RuAu [Fddd]
functional: HSE06
calculated Eg: 0.00 eV

Ag2ZnSiS4 [Pmn21], +2% biaxial strain in the (001) plane, other dimensions held
functional: PBEsol
remark: doubtful
ε∞ (isotropic average): 6.727
n_avg (long-wavelength limit, mean over directions): 2.594

Mn3Te4 [R-3m]
functional: r2SCAN+rVV10
remark: without LO-TO splitting
highest-frequency Γ mode without LO–TO splitting: 201 cm⁻¹

MgSr2Sb2 [Cmc2_1]
functional: PET-OMat-S (machine-learned potential)
cell volume per atom: 34.7 Å^3/atom

IrLiRb2Br6 [P-3m1], +1.2% equibiaxial strain in (11-20)
functional: RS-DDH
calculated lowest direct bandgap: 4.330 eV

TiSiC2 [P-4m2]
functional: LDA
c13: 146.7 GPa
c33: 312.1 GPa
c44: 47.60 GPa
isotropic Poisson ratio (VRH): 0.367
vL (polycrystal): 8.718 km/s
isotropic aggregate VS: 3.998 km/s

BiTaO5 [P4/n]
functional: r2SCAN+D3(BJ)
remark: doubtful
total (electronic + ionic) dielectric constant: 54.8

Ba2SrO3 [Immm]
functional: LDA
electron band mass: 0.47 mₑ

ZnNiBa2As2 [P-6m2]
functional: optB86b-vdW
density of states N(E) averaged over approximately EF ± 0.2 eV: 0.594 states/eV per atom

NiGe2 [Fm-3m]
functional: r²SCAN
λ: 0.404
electronic mean free path at T = 300 K: 9.482 nm

CaO2 [Immm], -2.25% biaxial strain in the (100) plane
functional: PET-OMat-S (machine-learned potential)
strain energy: 6.681 meV per atom
⟨σ∥⟩ (tension positive): -3.773 GPa

CaB2S4 [Cccm]
functional: N12
remark: doubtful
directional harmonic mean hole mass ⟨1/mh*⟩⁻¹: 0.661 mₑ

SrCaTi2N4 [P4mm]
functional: r²SCAN
cell volume per atom: 14.0 Å^3/atom

WAu [Cmme]
functional: r²SCAN
remark: doubtful
unit-cell parameter b: 4.458 Å

NbScO4 [I4_1/a]
functional: HSE06
formation energy from the elements: -3.24 eV/atom

BaHfV2O8 [P-3m1]
functional: HSE06
calculated lowest direct bandgap: 4.781 eV

ordered AlP0.5As0.5 [I-42d]
functional: GFN1-xTB (tight binding)
lowest ω_opt(Γ) (< 0 if imaginary): 82.42 cm⁻¹

Ti3TaS4Se4 [P3m1]
functional: GFN1-xTB (tight binding)
remark: doubtful: it relaxed to a cell whose proportions differ from the given one's by over 8%
cell volume per atom: 18.0 Å^3/atom

Al4CuCoTi4 [Amm2]
functional: vdW-DF3-opt2
calculated Eg: 0.00 eV

Pb2Sn2CGe3 [Pmm2]
functional: PET-OMat-S (machine-learned potential)
arithmetic mean of the Voigt and Reuss shear moduli: 23.16 GPa
VRH Young's modulus: 59.92 GPa
isotropic Poisson ratio (VRH): 0.294
vL (polycrystal): 3.471 km/s
isotropic aggregate VS: 1.876 km/s
elastic Debye temperature θD: 205.8 K

AlGa5P4Sb2 [Pmm2], +0.75% equibiaxial strain in (001)
functional: PBEsol
strain energy: 0.908 meV per atom
⟨σ∥⟩ (tension positive): 0.847 GPa

Mg3Er [Fm-3m]
functional: SevenNet-0 (machine-learned potential)
lowest ω_opt(Γ) (< 0 if imaginary): 125.5 cm⁻¹

ordered Al0.25Ga0.75P0.75As0.25 [R3m]
functional: r2SCAN+SOC
cell volume per atom: 20.9 Å^3/atom

K3FrI4 [Cmmm]
functional: r²SCAN
cell length a: 10.42 Å
unit-cell parameter b: 14.67 Å
c lattice constant: 5.154 Å
ρ_calc: 3.574 g/cc
average nearest-neighbor distance: 3.588 Å

InZn6Y2 [P-3m1]
functional: PET-MAD-S 1.6 (machine-learned potential)
lowest ω_opt(Γ) (< 0 if imaginary): 85.67 cm⁻¹

MoHfCN [P31m]
functional: LDA
remark: doubtful: it includes the strain energy of another functional's geometry
formation energy from the elements: -0.83 eV/atom

PbSrO2 [Pmc2_1]
functional: rVV10
calculated Eg: 1.13 eV

Ru4TiY3 [P4/mmm]
functional: PET-OMat-S (machine-learned potential)
K0: 125 GPa

NiRuCoSc3 [I4/mmm]
functional: mBEEF
remark: doubtful: a missing or small moment may come from starting with too little spin, or none
cell volume per atom: 15.8 Å^3/atom

Ni2VSi2 [I4/mmm]
functional: WC
total magnetic moment per atom: 0.17 Bohr magnetons per atom

ordered Rb0.5Cs0.5YS2 [P-6m2]
functional: WC
directional harmonic mean hole mass ⟨1/mh*⟩⁻¹: 0.768 mₑ

Tl3ClBr2 [P-3m1]
functional: PBEsol+SOC
remark: without LO-TO splitting
highest-frequency Γ mode without LO–TO splitting: 135 cm⁻¹